We ran r2SCAN on ScMg5 (No. 123) and found that its magnetization is 0.062 T and its spin polarisation at the Fermi level is 11 %.